Calculated properties

optB88-vdW gives GaO₃Y [R32] (R32-type order, 57% pairs of dissimilar atoms) (remark: doubtful: it includes the strain energy of another functional's geometry) a relative energy vs. the R32 ordering with 71% heteroatomic pairs of -0.594 meV atom⁻¹.